Simulation summary

formula & space group & system & method & remark & surface energy [J/m²] \\
\hline
Y8Pt8O27 & Pmm2 & (010) surface & r2SCAN & may be polar & 1.7 \\